Within DFT-HSE06, a neutral Zr vacancy (5-fold site) in Zr5Sb3 (space group P63/mcm) (32-atom cell) is found to have a density of states within about 0.4 eV of the Fermi energy of 0.566 states/eV per atom. KScSe<sub>2</sub> (space group P-3m1) was studied in DFT-HSE06, where its V/N equals 26 A^3/atom. Within DFT-r2SCAN, a neutral germanium vacancy defect (9-fold site) in Sr<sub>2</sub>PdGe<sub>2</sub> (space group C2/m) (simulation box of 30 atoms) is found to have a max. displacement of host atoms of 0.347 angstrom. ZrTiSiGe(010) surface (space group Pm) (5.5 Å thick layer) was studied in PET-OMat-S (machine-learned potential), where its surface energy γ equals 1.6 J/m^2.